First-principles data

At the PET-OMat-S (machine-learned potential) level, CdZn4S5 in R3m shows an isotropic shear modulus μ (Hill approximation) of 29.11 GPa, a Young's modulus E in the Hill approximation of 75.96 GPa, a polycrystalline Poisson's ratio ν (Hill average) of 0.305, a polycrystalline P-wave velocity of 4.992 km/s, a S-wave velocity of the polycrystalline material of 2.645 km/s and a Debye temperature from elastic constants of 317.4 K. At the SevenNet-l3i5 (machine-learned potential) level, Zr2Ta2WRe in C2/m, #12 shows an isotropic shear modulus μ (Hill approximation) of 47.68 GPa and a Young's modulus E in the Hill approximation of 132.4 GPa. At the DFT-PBE level, InGa2Sb3 in P63mc shows an isotropic shear modulus μ (Hill approximation) of 23.09 GPa, a Young's modulus E in the Hill approximation of 58.33 GPa, an elastic tensor component C11 of 72.75 GPa, an elastic tensor component C12 of 27.68 GPa, an elastic tensor component C13 of 19.70 GPa and an elastic tensor component C33 of 89.50 GPa. According to EAM (force field), MgAg in R-3m (remark: doubtful: it relaxed to a cell whose proportions differ from the given one's by over 8%) has an isotropic shear modulus μ (Hill approximation) of 19.47 GPa, a Young's modulus E in the Hill approximation of 53.06 GPa, a relative energy E_rel (reference: P3m1 structure) of 32.33 meV per atom, a polycrystalline Poisson's ratio ν (Hill average) of 0.363, a polycrystalline P-wave velocity of 4.002 km/s and a S-wave velocity of the polycrystalline material of 1.858 km/s. According to MACE-MPA-0 (machine-learned potential), GaAlAsSb in R3m, #160 has an isotropic shear modulus μ (Hill approximation) of 27.96 GPa, a Young's modulus E in the Hill approximation of 72.02 GPa, an elastic tensor component C11 of 101.1 GPa, an elastic tensor component C12 of 38.54 GPa, an elastic tensor component C13 of 30.03 GPa and an elastic tensor component C33 of 109.2 GPa. According to SevenNet-0 (machine-learned potential), BaLaAlO4 in I4mm, #107 has an isotropic shear modulus μ (Hill approximation) of 57.99 GPa, a Young's modulus E in the Hill approximation of 150.0 GPa, an elastic tensor component C11 of 199.2 GPa, an elastic tensor component C12 of 90.55 GPa, an elastic tensor component C13 of 89.44 GPa and an elastic tensor component C33 of 158.4 GPa. At the PET-OMAD-S (machine-learned potential) level, fluorite-type PtGa2 in Fm-3m, #225 (on the lattice of PtAl2) shows an isotropic shear modulus μ (Hill approximation) of 27.72 GPa, a Young's modulus E in the Hill approximation of 77.83 GPa, an elastic tensor component C11 of 160.4 GPa, an elastic tensor component C12 of 122.4 GPa and an elastic tensor component C44 of 35.70 GPa. At the PET-OMat-S (machine-learned potential) level, ZrMoN2 in R-3m, #166 shows an isotropic shear modulus μ (Hill approximation) of 74.37 GPa, a Young's modulus E in the Hill approximation of 205.4 GPa, an elastic tensor component C11 of 403.5 GPa, an elastic tensor component C12 of 289.2 GPa, an elastic tensor component C13 of 187.9 GPa and an elastic tensor component C33 of 455.3 GPa. According to PET-OMAD-S (machine-learned potential), BeCd3S2Se2 in P3m1, #156 has an isotropic shear modulus μ (Hill approximation) of 18.09 GPa, a Young's modulus E in the Hill approximation of 49.24 GPa, an elastic tensor component C11 of 76.80 GPa, an elastic tensor component C12 of 45.62 GPa, an elastic tensor component C13 of 44.66 GPa and an elastic tensor component C33 of 118.8 GPa. At the MACE-MPA-0 (machine-learned potential) level, Mg2HgSeTe2 in I-4m2, #119 shows an isotropic shear modulus μ (Hill approximation) of 14.31 GPa, a Young's modulus E in the Hill approximation of 37.96 GPa, an elastic tensor component C11 of 60.16 GPa, an elastic tensor component C12 of 19.19 GPa, an elastic tensor component C13 of 30.13 GPa and an elastic tensor component C33 of 48.29 GPa. According to PET-OMat-S (machine-learned potential), AuCuI2 in P3m1 has an isotropic shear modulus μ (Hill approximation) of 10.78 GPa, a Young's modulus E in the Hill approximation of 29.36 GPa, an elastic tensor component C11 of 44.66 GPa, an elastic tensor component C12 of 27.41 GPa, an elastic tensor component C13 of 28.12 GPa and an elastic tensor component C33 of 67.15 GPa. According to MACE-MPA-0 (machine-learned potential), RuFe in Cm, #8 has an isotropic shear modulus μ (Hill approximation) of 95.72 GPa, a Young's modulus E in the Hill approximation of 244.2 GPa, a polycrystalline Poisson's ratio ν (Hill average) of 0.276, a polycrystalline P-wave velocity of 5.493 km/s, a S-wave velocity of the polycrystalline material of 3.057 km/s and a Debye temperature from elastic constants of 434.2 K.